Computed values

crystal & symmetry & method & result \\
\hline
La2CuScS5 & Cmc21 & r²SCAN & elastic constant (C11) 167 GPa; elastic constant (C12) 50.5 GPa; elastic constant (C13) 54.8 GPa; elastic constant (C22) 128 GPa; elastic constant (C23) 55.9 GPa; elastic constant (C33) 127 GPa \\
Nb$_{4}$PTe$_{4}$ & Pbam & r2SCAN+rVV10 & mean Bader basin volume (Nb) 14.9 Å³; mean Bader basin volume (P) 14.7 Å³; mean Bader basin volume (Te) 40.0 Å³ \\